HSE06 gives a nearest-neighbor S_Si–Vac_Si pair in diamond cubic elemental silicon (in its lowest form at each charge) (remark: the spin is unsure; it may have changed its form) a ΔEf at -2% biaxial strain in the (001) plane, lowest-energy defect orientation, q = 0 of -616 meV and a formation enthalpy change of the defect in charge state 0 with uniaxial loading along [110] to -1% strain, preferred orientation of -253 meV.
HSE06 predicts that a nearest-neighbor C_N–Mg_B pair in boron nitride [F-43m] (in its lowest form at each charge) (remark: it may have changed its form; not checked against measurements) has a ΔEf at -2% biaxial strain in the (001) plane, lowest-energy defect orientation, q = 0 of 662 meV.